Simulation summary

Sr4Mn6SO16 (Fmm2) was studied in PBE+U, where its net spin moment equals 0.00 Bohr magnetons per atom. KMgH3 (Pm-3m) was studied in r²SCAN (remark: without LO-TO splitting), where its ω_max(Γ) equals 1214 cm-1. Within HSE06@PBE, an atomically thin sheet of germanium(II) sulfide (biaxial in-plane strain ε = +1.5%) is found to have an ionisation energy of 5.08 eV. Within PET-OMat-S (machine-learned potential), strontium niobium lead oxide (Sr2NbPbO6) (P4/mmm) (at a pressure of 12 GPa) is found to have an atomic volume of 14.3 Å3/atom.